Simulation summary

Compound, Space group, Functional, Enthalpy of formation [eV per atom]
Nb2 Pb3 Sn1, No. 43, r2SCAN, 0.04